First-principles data

- GaZnMg₄ (P4/mmm, No. 123), (110) surface, film thickness 9.2 Å: r2SCAN+rVV10 (remark: doubtful) density of states within about 0.2 eV of the Fermi energy 0.313 states/eV per atom